Calculated properties

compound & space group & functional & remark & linear pressure coefficient of Eg [meV/GPa] & computed band gap volume deformation potential [eV] & computed direct-gap volume deformation potential aV [eV] & modulus of hydrostatic compression [GPa] \\
\hline
MgNb2Co3Bi3 & Cc & r²SCAN & - & 9.7 & -1.25 & -0.59 & 128 \\
RhNb3(PO4)6 & R3 & r²SCAN & - & -6.6 & 0.40 & 0.31 & 61.4 \\
Ti2Fe2CoRhAl2 & P-4m2 & r²SCAN & - & 0.3 & -0.06 & -0.11 & 209 \\
KSmP2S7 & P21/c & r²SCAN & 4f levels left out & -0.3 & 0.01 & 0.23 & 22.1 \\